CrFePt6 (space group P4/mmm), -0.8% isotropic strain within the (110) plane; PBEsol+DMFT; largest screened d-shell local moment in the paramagnetic phase 3.558 μ_B; largest instantaneous d-shell magnetic moment 3.796 μ_B
monoclinic Nb$_2$BiS$_6$ (space group C2/m, #12); PBEsol+DMFT; largest screened d-shell local moment in the paramagnetic phase 0.052 μ_B; largest instantaneous d-shell magnetic moment 1.652 μ_B; mass enhancement factor 1.077